DFT (r2SCAN) gives an O atom (bonded to 2 In and 1 Ga; 2.74 Å from the defect) at interstitial H (charge +1; as a hydroxyl; nearest metals In at 2.5 Å, Ga at 2.5 Å, Zn at 2.5 Å, In at 2.5 Å and In at 3.0 Å) in am-InGaZnO4 (remark: such values missed their lab check; a learned potential made the glass; the sign means little, as η is near 1) a ¹⁷O QCC (C_Q) of 3.69 MHz and a η (EFG) of 0.96.
DFT (r2SCAN) gives an O atom (bonded to 2 In and 2 Zn; 3.86 Å from the defect) at interstitial H (charge -1; as H on metal; nearest metals In at 1.8 Å, Zn at 1.8 Å, Ga at 2.8 Å, In at 2.9 Å and Zn at 3.0 Å) in amorphous In-Ga-Zn-O (In:Ga:Zn = 4:2:3) (remark: such values missed their lab check; a learned potential made the glass; usually not the lowest form at this charge) a ¹⁷O QCC (C_Q) of -1.67 MHz and a η (EFG) of 0.68.
LAK on r2SCAN geometries predicts that an O atom (bonded to 3 In and 1 Ga at 1.89 to 2.29 Å) in amorphous In-Ga-Zn-O (In:Ga:Zn = 10:1:1) (melt-quench model no. 2, without defects) (remark: such values missed their lab check; a learned potential made the glass) has a ¹⁷O QCC (C_Q) of -1.91 MHz.
DFT (r2SCAN) gives an O atom (bonded to 3 In; 3.25 Å from the defect) at an O vacancy holding one H (charge -1; as H on metal; the missing O was bonded to 3 In and 1 Ga; nearest metals Ga at 1.6 Å, In at 2.2 Å, In at 2.4 Å, In at 2.5 Å and Ga at 3.4 Å) in amorphous In-Ga-Zn-O (In:Ga:Zn = 2:1:2) (remark: such values missed their lab check; a learned potential made the glass; the structure isn't a minimum in HSE06; it may ionize in a larger cell; metals trap two of the electrons, and in HSE06 such forms are almost never as stable as charge +1) a ¹⁷O QCC (C_Q) of 5.37 MHz and a η (EFG) of 0.56.
HSE06 on r2SCAN geometries predicts that an O atom (bonded to 3 Ga; 2.61 Å from the defect) at interstitial H (charge -1; as H on metal; nearest metals Ga at 1.5 Å, Ga at 2.5 Å, In at 2.5 Å, Ga at 3.0 Å and Ga at 3.2 Å) in a-InGaO (In:Ga = 1:5) (remark: such values missed their lab check; a learned potential made the glass; usually not the lowest form at this charge; includes a lasting rearrangement of the glass) has a ¹⁷O QCC (C_Q) of 6.81 MHz.
HSE06 on r2SCAN geometries predicts that an O atom (bonded to 1 In, 1 Ga and 2 Zn; to 1 In, 1 Ga and 1 Zn without the defect; 3.39 Å from the defect) at interstitial H (charge -1; as a hydroxyl; nearest metals Ga at 2.3 Å, Zn at 2.5 Å, In at 2.7 Å, In at 2.8 Å and Zn at 2.8 Å) in amorphous In-Ga-Zn oxide (In:Ga:Zn = 2:1:1) (remark: such values missed their lab check; a learned potential made the glass; it may ionize in a larger cell; metals trap two of the electrons, and in HSE06 such forms are almost never as stable as charge +1; includes a lasting rearrangement of the glass) has a ¹⁷O QCC (C_Q) of 3.45 MHz.
LAK on r2SCAN geometries predicts that an O atom (bonded to 2 In and 1 Ga; 3.43 Å from the defect) at an O vacancy holding one H (charge +1; as H on metal; the missing O was bonded to 1 In and 2 Ga; nearest metals Ga at 2.1 Å, In at 2.3 Å, Ga at 2.7 Å, Ga at 3.3 Å and In at 3.5 Å) in a-InGaO (In:Ga = 3:1) (remark: such values missed their lab check; a learned potential made the glass) has a ¹⁷O QCC (C_Q) of 5.45 MHz.
DFT (r2SCAN) gives an O atom (bonded to 1 In, 1 Ga and 1 Zn; 2.85 Å from the defect) at interstitial H (charge +1; as a hydroxyl; nearest metals Zn at 2.3 Å, Ga at 2.5 Å, In at 2.7 Å, Zn at 2.8 Å and Ga at 3.0 Å) in amorphous In-Ga-Zn-O (In:Ga:Zn = 1:2:1) (remark: such values missed their lab check; a learned potential made the glass; includes a lasting rearrangement of the glass) a ¹⁷O QCC (C_Q) of 5.53 MHz and a η (EFG) of 0.41.
DFT (r2SCAN) gives an O atom (bonded to 2 In and 2 Zn; 3.38 Å from the defect) at an O vacancy holding one H (charge +1; as H on metal; the missing O was bonded to 1 In and 3 Zn; nearest metals Zn at 1.9 Å, Zn at 2.0 Å, Zn at 2.2 Å, In at 2.4 Å and Zn at 3.0 Å) in amorphous In-Zn oxide (In:Zn = 1:1) (remark: such values missed their lab check; a learned potential made the glass) a ¹⁷O QCC (C_Q) of 3.23 MHz and a η (EFG) of 0.41.
DFT (r2SCAN) predicts that an O atom (bonded to 3 Ga; 3.52 Å from the defect) at interstitial H (charge -1; as H on metal; nearest metals In at 2.0 Å, Ga at 2.1 Å, In at 2.2 Å, Ga at 2.6 Å and Ga at 3.0 Å) in amorphous In-Ga-Zn-O (In:Ga:Zn = 2:2:1) (remark: such values missed their lab check; a learned potential made the glass; usually not the lowest form at this charge) has a ¹⁷O QCC (C_Q) of 5.30 MHz and a η (EFG) of 0.25.
LAK on r2SCAN geometries gives an O atom (bonded to 4 In; 2.99 Å from the defect) at an O vacancy holding two H (charge 0; as two H on metals; the missing O was bonded to 2 In and 2 Zn; nearest metals In at 2.1 Å, Zn at 2.2 Å, Zn at 2.3 Å, In at 2.3 Å and Zn at 3.3 Å) in a-InZnO (In:Zn = 2:1) (remark: such values missed their lab check; a learned potential made the glass) a ¹⁷O QCC (C_Q) of 2.19 MHz.
HSE06 on r2SCAN geometries predicts that an O atom (bonded to 2 In and 1 Ga; 2.85 Å from the defect) at interstitial H (charge +1; as a hydroxyl; nearest metals Zn at 2.2 Å, Ga at 2.5 Å, Ga at 2.8 Å, Zn at 2.8 Å and In at 3.0 Å) in amorphous In-Ga-Zn-O (In:Ga:Zn = 3:1:2) (remark: such values missed their lab check; a learned potential made the glass) has a ¹⁷O QCC (C_Q) of 4.50 MHz.
DFT (r2SCAN) predicts that an O atom (bonded to 2 In and 2 Zn at 1.97 to 2.19 Å) in amorphous In-Ga-Zn-O (In:Ga:Zn = 1:1:4) (melt-quench model no. 2, without defects) (remark: such values missed their lab check; a learned potential made the glass) has a ¹⁷O QCC (C_Q) of 1.81 MHz and a η (EFG) of 0.41.
DFT (r2SCAN) gives an O atom (bonded to 3 In; 3.46 Å from the defect) at interstitial H (charge +1; as a hydroxyl; nearest metals Zn at 2.5 Å, In at 2.7 Å, Zn at 2.7 Å, In at 2.8 Å and Zn at 2.8 Å) in amorphous In-Ga-Zn-O (In:Ga:Zn = 3:1:1) (remark: such values missed their lab check; a learned potential made the glass) a ¹⁷O QCC (C_Q) of 4.57 MHz and a η (EFG) of 0.06.
LAK on r2SCAN geometries predicts that an O atom (bonded to 2 Ga and 1 Zn; 3.71 Å from the defect) at interstitial H (charge +1; as a hydroxyl; nearest metals Ga at 2.4 Å, In at 2.7 Å, In at 2.7 Å, Ga at 3.0 Å and Zn at 3.3 Å) in amorphous In-Ga-Zn oxide (In:Ga:Zn = 1:3:2) (remark: such values missed their lab check; a learned potential made the glass) has a ¹⁷O QCC (C_Q) of 5.05 MHz.
DFT (r2SCAN) predicts that an O atom (bonded to 2 Ga and 1 Zn; 2.51 Å from the defect) at an O vacancy (charge 0; the missing O was bonded to 3 Ga; nearest metals Ga at 1.6 Å, Ga at 1.7 Å, Ga at 2.4 Å, Ga at 2.8 Å and Zn at 3.1 Å) in amorphous Ga-Zn oxide (Ga:Zn = 2:1) (remark: such values missed their lab check; a learned potential made the glass; includes a lasting rearrangement of the glass) has a ¹⁷O QCC (C_Q) of 5.62 MHz and a η (EFG) of 0.35.